DFT results

formula & symmetry & theory & result \\
\hline
Ba2Sr3(BO3)3Br & C2221 & r2SCAN & electronic permittivity by r2SCAN 3.08 \\
HfV$_{4}$O$_{6}$ & P$\bar{3}$1m, #162 & r2SCAN+U & bulk modulus 174 GPa \\
Ga$_{2}$V$_{2}$S$_{5}$ & R3m, #160 & HSE06 & theoretical band gap 1.54 eV \\
SnGeS$_{3}$ & C2/m, #12 & rev-vdW-DF2 & net moment 0.00 μB/atom \\
Cd$_{2}$InSbTe$_{2}$ (132) & Imm2, #44 & r2SCAN & surface energy 0.33 J/m2 \\
LaPd$_{5}$ (10$\bar{1}$2) & P6/mmm, #191 & r2SCAN & surface energy 1.57 J/m2 \\
Cu$_{2}$Fe$_{2}$WS$_{5}$ & P1, #1 & r2SCAN+rVV10 & energy of formation -0.48 eV/atom \\
Mg$_{3}$Al$_{2}$Si$_{3}$O$_{12}$ & Ia$\bar{3}$d, #230 & r2SCAN & net moment 0.00 μB/atom \\
InAl(BO$_{3}$)$_{2}$ & R32, #155 & r2SCAN & energy of formation -2.61 eV/atom \\
MgMoCo & P6$_{3}$/mmc, #194 & r2SCAN & theoretical band gap 0.00 eV \\
Ni$_{2}$TiS$_{4}$ & Cm, #8 & r2SCAN & energy of formation -0.90 eV/atom \\
Sn$_{2}$C & P$\bar{3}$m1, #164 & r2SCAN & volume 28.9 Å³/atom \\